Simulation summary

Si2H6 adsorbed on methyl-terminated amorphous SiO2 with residual OH (2.8 Si-CH3 and 1.4 OH per nm²), a model of SiOCH (cell footprint 1.45 nm²) was studied in transition-state theory on r2SCAN+rVV10 (remark: not checked against measurements; one patch of a glass that a learned potential made; the slab may have a lower form), where its Arrhenius activation energy of molecular desorption at 250 °C equals 0.29 eV, its log10(ν_des / s⁻¹) for desorption of the intact molecule at 250 °C equals 15.2, its log10 of the rate constant for non-dissociative desorption in s⁻¹ at 150 °C equals 11.7, its log10 of the rate constant for non-dissociative desorption in s⁻¹ at 250 °C equals 12.4, its log10 of the rate constant for non-dissociative desorption in s⁻¹ at 350 °C equals 12.8 and its log10 of the rate constant for non-dissociative desorption in s⁻¹ at 450 °C equals 13.1.